{"compound": "RhCoAl₂ intermetallic", "space_group": "P4/mmm", "method": "MACE-MPA-0 (machine-learned potential)", "ΔHf [eV per atom]": -0.84}